DFT results

LDA on r2SCAN+rVV10 geometries gives a slab model of the monoclinic Hf₀.₅Zr₀.₅O₂ (001) surface (P21/c, free-standing, 6 cation layers) (Hf and Zr in alternate planes, 2×1 cell, bare, doped with 1 Ge for Hf per 53 Å² cell, dopants in the middle layers) (remark: not checked against measurements) a ΔE_sol(Ge) (rutile GeO₂ in, monoclinic HfO₂ out) of 0.702 eV per Ge.

one-shot HSE06 on r2SCAN+rVV10 orbitals and geometries predicts that a slab model of the monoclinic ZrO₂ (1̄11) surface (P21/c, free-standing, 6 cation layers) (with 2 H2O taken up on each face, doped with 1 Ge for Zr per 44 Å² cell, dopants in the outermost cation layer) (remark: not checked against measurements) has a ΔE_sol(Ge) (rutile GeO₂ in, monoclinic ZrO₂ out) of 0.444 eV per Ge.